Task: estimate the r2SCAN+D3(BJ) result for ordered Ta0.4Nb0.6As [C2/m].
Answer: computed band gap 0.00 eV